DFT results

Crystal	Symmetry	Case	Method	Remark	IP [eV]
scandium antimonide Sc2Sb	#129	(101) surface plane, 7.3 Å film	HISS+SOC	-	2.41
MgSiPAs	-	(010) surface slab, about 8 Å thick ({110} on the underlying tetragonal axes), with Sb for the outermost As	HSE06	-	5.49
InSbSe3	-	point defect Pb_In in a sheet, 14.3% Pb	HSEsol	doubtful	5.54
In3SbS6	#11	(010) surface plane, 3.8 Å film	rMS-RPBEl	-	6.08
strontium iron niobium oxide Sr2FeNbO6	#14	(010) surface plane, 5.6 Å film	PBEsol	not the ground state	3.40
Sr4O3F2	C2/m	(110) surface, 10.2 Å film	PBEsol	-	3.72
In3Ga2As2Sb3	#160	(11-20) surface plane, 4.4 Å film	PBEsol	-	4.94
KGeVCl6	#149	(11-20) surface plane, 13.0 Å film	HSE06	-	6.97